DFT results

| Compound | Space group | Case | Theory | Remark | Result |
|---|---|---|---|---|---|
| BaMgAl | I4/mmm | - | PBEsol | - | mean density of states in a window of roughly ±0.2 eV centred on E$_F$ 0.699 states/eV per atom |
| BaMg2P2 | P-3m1 | - | LDA | - | V/N 23.9 Å³/atom |
| La2AuSi | Amm2 | - | PBEsol+D3(BJ) | - | V/N 24.7 Å³/atom |
| BAl$_2$N$_3$ | Cc | - | r2SCAN+SOC | - | theoretical direct gap E$_g$,dir 3.893 eV |
| CoNi$_2$Al | R$\bar{3}$m | same cell size and shape as CoNi$_2$Cu | PBEsol | without LO-TO splitting | maximum zone-center phonon frequency (no LO-TO splitting) 360 cm⁻¹ |
| Sb$_2$Te$_2$S | C2/m | - | rVV10 | - | Γ-point frequency of the computational cell's topmost phonon branch 185.0 cm⁻¹ |
| In4P2AsSb | R3m | - | PBEsol | without LO-TO splitting | maximum zone-center phonon frequency (no LO-TO splitting) 310 cm⁻¹ |
| PtAl$_5$ | P$\bar{3}$m1 | same cell size and shape as NiAl$_5$ | WC | - | mean density of states in a window of roughly ±0.2 eV centred on E$_F$ 0.371 states/eV per atom |
| InAl3PSb3 | Pmm2 | - | PBEsol | - | V/N 27.9 Å³/atom |
| Sc$_3$AsS$_2$ | Immm | - | HSE06 | - | V/N 18.4 Å³/atom |
| Co3Si2 | R-3m | on the lattice of Co3Ge2 | MACE-MPA-0 (machine-learned potential) | - | minimum optical phonon frequency ω$_{min}$ at the Γ point (imaginary modes negative) 49.61 cm⁻¹ |
| ZrWSeTe$_3$ | P3m1 | - | HSE06 | doubtful: it includes the strain energy of another functional's geometry | formation energy from the elements -0.61 eV atom⁻¹ |
| Pt$_2$CdB | P$\bar{3}$m1 | - | HSE06 | without LO-TO splitting | maximum zone-center phonon frequency (no LO-TO splitting) 480 cm⁻¹ |
| CoPt$_3$Al$_4$ | R3 | P = 6 GPa | r2SCAN | without LO-TO splitting | maximum zone-center phonon frequency (no LO-TO splitting) 392 cm⁻¹ |
| MgCa$_2$F$_6$ | P$\bar{3}$1m | - | r2SCAN+rVV10 | - | reciprocal of the direction-averaged inverse hole effective mass 2.150 m_0 |
| CaZrN$_2$ | R$\bar{3}$m | - | r2SCAN | - | theoretical band gap 0.83 eV |
| Zr$_3$NbV$_4$Ge$_4$ | I4mm | - | PET-MAD-S 1.6 (machine-learned potential) | - | V/N 16.5 Å³/atom |
| BaSr3Al8 | P3m1 | on the lattice of BaCa3Al8 | SCAN | - | theoretical band gap 0.00 eV |
| Pd3In | Pm-3m | - | HSE06 | - | average v$_F$ 5.233 10⁵ m/s |
| ZnZr$_3$Ti$_2$ | P4/mmm | - | r2SCAN | doubtful | phonon-limited in-plane resistivity ρ$_{ab}$ at 300 K 112.2 μΩ cm; c-axis electron-phonon resistivity at 300 K 239.5 μΩ cm; λ$_{ep}$ 1.944; electronic mean free path at T = 300 K 0.990 nm |
| LiInRuH6 | P312 | - | PBEsol | - | formation energy from the elements -0.13 eV atom⁻¹ |
| HfZr2SiO8 | I-42m | - | MACE-MPA-0 (machine-learned potential) | - | V/N 11.0 Å³/atom |
| lead(IV) oxide (PbO$_2$) | I4$_1$/amd | under biaxial strain of -3% in the (100) plane | LDA | - | ΔE vs. the undeformed cell 20.59 meV/atom; mean biaxial stress (tension positive) -7.742 GPa |
| Ta$_3$W$_2$Nb | P4/mmm | - | PBEsol | - | K$_0$ 232 GPa |